Compound; Space group; Case; Method; Remark; Result
the reaction [CH3][N]1[SiH]2[N]([CH3])[C]12[CH3]* → cyclo[C(CH3)(NCH3)N(CH3)SiH]* on Ni/Si-terminated NiSi(010) (axes b < a < c); -; -; harmonic transition-state theory on RPBE//rev-vdW-DF2; "a pose with a barely broken bond is lower; it probably has a faster way to split; further bonds break past the saddle"; "log10 of the forward rate constant in s⁻¹ (200 °C) 9.4; log10 of the forward rate constant in s⁻¹ (300 °C) 10.1; log10 of the forward rate constant in s⁻¹ (400 °C) 10.7"
bare (110) face of GaAs; -; "C atom (bonded to 3 H and C; one of 4 alike) of intact adsorbed Si(OEt)4, adsorbate coverage of 0.74 per nm²"; r²SCAN+rVV10; -; "bond length C-H 1.09 Å; bond length C-C 1.51 Å; height above the adsorbate-free surface's top heavy atom 3.0 Å"
Al₂O₃/GaN(0001); -; "interstitial H (charge -1; 5.2 Å into the amorphous Al2O3 from the interface at the Ga face (0001) of GaN; nearest its centre are H at 0.0 Å, Al at 1.6 Å and Al at 2.3 Å) in a stack"; PBEsol on HSE06 geometries; "atoms' shifts narrowly missed their lab check; one small model of the interface; the glass has partly ordered; atoms move off their sites"; "initial-state O 1s binding-energy shift caused by the defect (mean over 2 atoms 2.9 Å from the defect's centre) -0.38 eV; initial-state Al 2p binding-energy shift caused by the defect (one atom 2.9 Å from the defect's centre) -0.23 eV; initial-state O 1s binding-energy shift caused by the defect (one atom 3.1 Å from the defect's centre) -0.40 eV; initial-state Al 2p binding-energy shift caused by the defect (one atom 3.1 Å from the defect's centre) -0.09 eV; initial-state Al 2p binding-energy shift caused by the defect (one atom 3.2 Å from the defect's centre, the lower in value of 2 sorts there) -0.90 eV; initial-state Al 2p binding-energy shift caused by the defect (one atom 3.2 Å from the defect's centre, the higher in value of 2 sorts there) -0.29 eV"
V_O–F complex near the interface of SiO₂ with Si(001), model 3; -; 0.4 Å into the a-SiO₂ from interface 1; HSE; "one site in one model; the passivant doesn't stay bonded at the defect; its rebonding leaves an atom further out short of a bond; its depth differs with its charge; not checked against measurements"; "binding energy (positive if bound) relative to interstitial F 5.2 Å into the amorphous SiO2 (Fermi level at mid-gap of Si) 1.42 eV; binding energy (positive if bound) relative to interstitial F 5.2 Å into the amorphous SiO2 (Fermi level at the CBM of Si) 0.89 eV"
rutile TiO2 with 1 Sr for Ti and 1 O vacancy in 12 formula units; -; lowest arrangement found, stress-free, space group P1, the ideal rutile cell's axes a ≤ b; DFT-LDA; "not checked against measurements; the rutile cell is probably only metastable; the rutile cell is partly reconstructed; the rutile cell can't hold a distortion that may lower it"; "lattice constant a 4.521 Å; lattice constant b 4.653 Å; lattice constant c 2.958 Å; volume per formula unit 31.09 Å³; largest deviation of a cell angle from 90° 1.5 degrees"
luzonite-type Ga₀.₇₅Al₀.₂₅As; -; Nb-for-Ga substitution (Nb(Ga)), ordered alloy, at the chemical-potential limit that minimizes the defect formation energy, μ_Nb = -1.35 eV and μ_Ga = -0.67 eV referenced to the elements; r²SCAN with HSE06 band edges; not checked against measurements; "formation energy with Fermi level at valence band top (charge +2) 1.91 eV; formation energy with Fermi level at valence band top (charge +1) 1.93 eV; formation energy with Fermi level at valence band top (charge 0) 2.38 eV; formation energy with Fermi level at valence band top (charge -1) 4.28 eV; formation energy with Fermi level in mid gap 2.38 eV"
the aqueous cleavage of the Ge-Si bond of Ge(OH)3-SiH3 (a cluster model of SiGe) by NH2O⁻; -; 3 further explicit waters, etchant at 1 mol/L, associative path; r²SCAN-D4/SMD//B3LYP-D4; "this method missed its lab check; B3LYP-D4 and ωB97M-V disagree, so the saddle may be misplaced; ωB97M-V's barriers for Ge and SiGe are far above those from measured etch rates"; "Gibbs energy barrier at 25 °C (largest rise from the reactants or any minimum reached first) 105.9 kJ/mol; log10 of the Eyring rate per bond in s⁻¹ (25 °C, 1 mol/L of etchant) -5.8"
clean monoclinic HfO₂(1̄11) surface; -; "Cl atom (in Cl3Ti; bonded to Ti, and to Hf of the surface) of the adsorbed product of the step TiCl3* → TiCl2* + Cl* (earlier: TiCl4 dissociates at its bond to Cl), adsorbate coverage of 0.76 per nm²"; r²SCAN ΔSCF on r²SCAN+rVV10 geometries; "not checked against measurements; the product may have lower forms"; "core-level Cl 2p3/2 binding-energy shift (relative to Cl bonded to Ti in gaseous TiCl4) -1.43 eV; initial-state part of the Cl 2p3/2 shift (relative to Cl bonded to Ti in gaseous TiCl4) -0.30 eV; final-state (screening) part of the Cl 2p3/2 shift (relative to Cl bonded to Ti in gaseous TiCl4) -1.13 eV"
(0001) surface of AlN with three fluorine atoms for every four outermost aluminum atoms; -; "C atom (bonded to 3 H and Al, and to Al of the surface; one of 2 alike) of intact adsorbed AlMe3, adsorbate coverage of 1.00 per nm²"; HSE06 ΔSCF on r²SCAN+rVV10 geometries; "its lab check passed, but had no case like this; the slab has an unscreened polarization field; the slab's own field lowers the top's lines by roughly 0.55 eV against the substrate's; a bond of the surface opens"; core-level C 1s binding energy (from the vacuum level of the adsorbate-free surface, calibrated to one measured line) 290.15 eV
rhodium monosilicide; Pnma, #62; C in an interstitial position (Cᵢ), lowest-energy site, C referenced to CH₄ with H₂ as by-product; r²SCAN+rVV10 on rescaled r²SCAN geometries; not checked against measurements; "solution energy (without zero-point energy) 4.50 eV; solution energy (with zero-point energy from r2SCAN) 3.94 eV"
Ti-site Mn at the (113) twin boundary in the C54 phase of TiSi₂; -; one solute per 0.72 nm² of boundary, lattice parameters ordered a < b < c; RPBE; "not checked against measurements; the fracture surfaces are metastable"; Rice-Wang change in the work of separation per solute atom (negative if embrittling) (solute at its most stable site on either fracture surface) 0.16 eV
the reaction MoH2Cp2* + O* → MoH2(Cp)* + cyclo[CH(O)CHCHCHCH]* on Mo(110) precovered with 6.8 O per nm²; -; 1.75 nm² cell; rev-vdW-DF2; "this method missed its lab check on clean surfaces' barriers; an adsorbate's ring lies on the surface, and has nearly left its metal; the barrier may be far too high, as the path may not begin at the reactant's lowest pose; the barrier may be too low, as DFT didn't follow the whole path; DFT didn't follow the whole path"; activation barrier from the separately adsorbed reactants 1.73 eV